Computed values

We ran HISS on near-interface V_S, amorphous Al₂O₃ on 1L MoS₂ (1.5 Å from interface 1 in monolayer MoS₂) (remark: one site in one model; the same calculation in HSE06 missed its lab check) and found that its CTL (+1/0) referenced to the VBM of single-layer MoS₂ is 0.07 eV.